compound & space group & case & method & remark & ω$_{max}$(Γ) [cm-1] \\
\hline
Cd$_2$GeSiO$_6$ & R3, rhombohedral & +0.8% [0001] uniaxial strain & DFT (PBEsol) & without LO-TO splitting & 712 \\
Cd$_3$Hg$_2$S$_3$Se$_2$ & R3m, rhombohedral & -0.5% isotropic strain within the (0001) plane & PET-MAD-S 1.6+D3(BJ) (machine-learned potential) & without LO-TO splitting & 290 \\